First-principles data

TlLaSTe in R3m / PET-MAD-S 1.6 (machine-learned potential) / arithmetic mean of the Voigt and Reuss shear moduli: 13.42 GPa / isotropic Young's modulus in the Voigt–Reuss–Hill (VRH) scheme: 34.30 GPa / elastic constant C11: 56.40 GPa / elastic constant C12: 21.14 GPa / elastic constant C13: 15.30 GPa / elastic constant C33: 29.40 GPa
CoPtNi2N in P4/mmm / MACE-MPA-0 (machine-learned potential) (remark: not the ground state) / arithmetic mean of the Voigt and Reuss shear moduli: 80.08 GPa / isotropic Young's modulus in the Voigt–Reuss–Hill (VRH) scheme: 213.7 GPa / elastic constant C11: 317.6 GPa / elastic constant C12: 156.9 GPa / elastic constant C13: 167.2 GPa / elastic constant C33: 315.6 GPa
LaAl2C2 in P-3m1 / PET-MAD-S 1.6 (machine-learned potential) / arithmetic mean of the Voigt and Reuss shear moduli: 107.4 GPa / isotropic Young's modulus in the Voigt–Reuss–Hill (VRH) scheme: 250.6 GPa / elastic constant C11: 262.8 GPa / elastic constant C12: 49.13 GPa / elastic constant C13: 64.19 GPa / elastic constant C33: 247.3 GPa
SrCu2Ga3 in P6/mmm / PET-OMat-S (machine-learned potential) / arithmetic mean of the Voigt and Reuss shear moduli: 35.17 GPa / isotropic Young's modulus in the Voigt–Reuss–Hill (VRH) scheme: 89.29 GPa / elastic constant C11: 95.94 GPa / elastic constant C12: 34.14 GPa / elastic constant C13: 50.93 GPa / elastic constant C33: 130.9 GPa
Ti2LiSb3 in P-4m2 / PET-OMAD-S (machine-learned potential) / arithmetic mean of the Voigt and Reuss shear moduli: 45.12 GPa / isotropic Young's modulus in the Voigt–Reuss–Hill (VRH) scheme: 114.5 GPa / elastic constant C11: 120.9 GPa / elastic constant C12: 71.58 GPa / elastic constant C13: 51.67 GPa / elastic constant C33: 152.0 GPa
Sc3AgAl2 in P4/mmm / DFT-HSE06 / arithmetic mean of the Voigt and Reuss shear moduli: 41.07 GPa / isotropic Young's modulus in the Voigt–Reuss–Hill (VRH) scheme: 105.5 GPa / elastic constant C11: 121.1 GPa / elastic constant C12: 48.79 GPa / elastic constant C13: 75.49 GPa / elastic constant C33: 92.29 GPa
wolframite-type ScTaO4 / DFT-r2SCAN / arithmetic mean of the Voigt and Reuss shear moduli: 79.80 GPa / isotropic Young's modulus in the Voigt–Reuss–Hill (VRH) scheme: 210.1 GPa / polycrystalline Poisson's ratio ν (Hill average): 0.316 / isotropic aggregate VP: 6.588 km/s / transverse wave speed cT in a polycrystalline solid: 3.415 km/s / Debye temperature ΘD from the average sound velocity: 500.9 K
NbIrTiAl in F-43m / PET-OMat-S (machine-learned potential) (remark: not the ground state) / arithmetic mean of the Voigt and Reuss shear moduli: 62.19 GPa / isotropic Young's modulus in the Voigt–Reuss–Hill (VRH) scheme: 166.9 GPa / elastic constant C11: 238.7 GPa / elastic constant C12: 145.4 GPa / elastic constant C44: 75.44 GPa / polycrystalline Poisson's ratio ν (Hill average): 0.342
MgTiFe4 in F-43m / EAM (force field) / arithmetic mean of the Voigt and Reuss shear moduli: 74.75 GPa / isotropic Young's modulus in the Voigt–Reuss–Hill (VRH) scheme: 193.7 GPa / elastic constant C11: 245.6 GPa / elastic constant C12: 113.8 GPa / elastic constant C44: 81.32 GPa / polycrystalline Poisson's ratio ν (Hill average): 0.295
Hg2Mg3S3Te2 in R3m / MACE-MPA-0 (machine-learned potential) / arithmetic mean of the Voigt and Reuss shear moduli: 13.64 GPa / isotropic Young's modulus in the Voigt–Reuss–Hill (VRH) scheme: 36.87 GPa / elastic constant C11: 59.27 GPa / elastic constant C12: 32.64 GPa / elastic constant C13: 29.44 GPa / elastic constant C33: 71.79 GPa
GaAlAs2 in Pmm2 / DFT-r2SCAN / arithmetic mean of the Voigt and Reuss shear moduli: 46.12 GPa / isotropic Young's modulus in the Voigt–Reuss–Hill (VRH) scheme: 114.7 GPa / polycrystalline Poisson's ratio ν (Hill average): 0.244 / empirical Vickers hardness estimate: 6.964 GPa / isotropic aggregate VP: 5.506 km/s
Ca2LiO2Br in R-3m / SevenNet-0 (machine-learned potential) / arithmetic mean of the Voigt and Reuss shear moduli: 19.39 GPa / isotropic Young's modulus in the Voigt–Reuss–Hill (VRH) scheme: 52.52 GPa / elastic constant C11: 103.0 GPa / elastic constant C12: 43.64 GPa / elastic constant C13: 32.93 GPa / elastic constant C33: 116.7 GPa
A15 Nb3Sb, under 8 GPa pressure / PET-OMAD-S (machine-learned potential) / arithmetic mean of the Voigt and Reuss shear moduli: 96.56 GPa / isotropic Young's modulus in the Voigt–Reuss–Hill (VRH) scheme: 249.8 GPa / elastic constant C11: 363.7 GPa / elastic constant C12: 120.4 GPa / elastic constant C44: 82.67 GPa / polycrystalline Poisson's ratio ν (Hill average): 0.293
Ti4Co2AlGa5 in I4mm / PET-OMat-S (machine-learned potential) / arithmetic mean of the Voigt and Reuss shear moduli: 68.41 GPa / isotropic Young's modulus in the Voigt–Reuss–Hill (VRH) scheme: 173.9 GPa / maximum phonon frequency at Γ (simulation cell): 327.4 cm-1 / enthalpy of mixing ΔH_mix from the P4/mmm end members Ti2CoAl3 and Ti2CoGa3: -10.82 meV/atom / polycrystalline Poisson's ratio ν (Hill average): 0.271 / isotropic aggregate VP: 5.781 km/s
NaIrTe2 in P63/mmc / MACE-MPA-0+D3(BJ) (machine-learned potential) / arithmetic mean of the Voigt and Reuss shear moduli: 19.04 GPa / isotropic Young's modulus in the Voigt–Reuss–Hill (VRH) scheme: 50.06 GPa / elastic constant C11: 102.3 GPa / elastic constant C12: 46.18 GPa / elastic constant C13: 23.10 GPa / elastic constant C33: 50.48 GPa
Na3Tl2Br5 in C2/m / PET-MAD-S 1.6 (machine-learned potential) / arithmetic mean of the Voigt and Reuss shear moduli: 8.78 GPa / isotropic Young's modulus in the Voigt–Reuss–Hill (VRH) scheme: 22.88 GPa / polycrystalline Poisson's ratio ν (Hill average): 0.303 / isotropic aggregate VP: 2.582 km/s / transverse wave speed cT in a polycrystalline solid: 1.373 km/s / Debye temperature ΘD from the average sound velocity: 145.0 K